First-principles data

SSeTe2Zn4 (C2/m, No. 12) | PBEsol | mean atomic volume 19.9 A^3/atom
Ti3Se4 (C2/m), +3.6% shear strain between [010] and [001] | PET-OMat-S (machine-learned potential) | energy relative to the unstrained structure 3.207 meV atom⁻¹ | shear stress τ 1.415 GPa
GaLi2Rh (F-43m, No. 216) | LDA | minimum optical phonon frequency ω_min at the Γ point (imaginary modes negative) 192.8 cm⁻¹
AsGeHK2 (P21/m, No. 11) | r2SCAN+rVV10 | effective mass of electrons 0.19 mₑ
NaGaGeSe4 (I-4) | PBEsol | minimum optical phonon frequency ω_min at the Γ point (imaginary modes negative) 52.20 cm⁻¹
C4GeS2SiTi8 (Imm2, No. 44), under 8 GPa pressure | PBEsol | calculated VBM–CBM gap 0.00 eV
UPtSn (P-62m) | HISS | density of states within about 0.2 eV of the Fermi energy 0.227 states/eV per atom | spin polarisation near the Fermi level 42.62 % | largest single-site spin moment (m_max) 2.710 Bohr magnetons
CsTcCl6 (R-3m) | LDA | minimum optical phonon frequency ω_min at the Γ point (imaginary modes negative) 41.19 cm⁻¹
CGaW2 (R3m, No. 160) | r2SCAN (remark: doubtful: two programs disagree under PBEsol) | unit cell dimension c 20.27 Å
BaCdNH (P63mc) | HLE17 | calculated smallest valence-to-conduction band gap at the same k-point 1.798 eV
Au3S4Zr (P-43m, No. 215) | LDA | density of states within about 0.2 eV of the Fermi energy 0.838 states/eV per atom
NbSe2 (niobium diselenide) (P63mc, No. 186) | rev-vdW-DF2 | density 6.429 g/cm^3 | average distance from each atom to its closest neighbor 2.606 Å | unit cell dimension a 3.456 Å | unit cell dimension c 25.06 Å | mean distance d_avg of the 6 nearest atoms from the Nb site 2.607 Å; vs experiment: NbSe2 (hexagonal, high-temperature form): density 6.46 g/cm³
ErISe (Pmmn, No. 59), biaxially strained by -0.5% in the (001) plane | HSE06+D3(BJ) (remark: not the ground state) | net magnetic moment μ 1.00 μB/atom
GaIrSrTi (F-43m, No. 216) | LDA | calculated VBM–CBM gap 0.37 eV
GePtZn2 (P63/mmc, No. 194), biaxially strained by +3% in the (0001) plane | LDA | density of states within about 0.2 eV of the Fermi energy 0.196 states/eV per atom
NiO3Zr (R-3, No. 148) | r2SCAN | net magnetic moment μ 0.40 μB/atom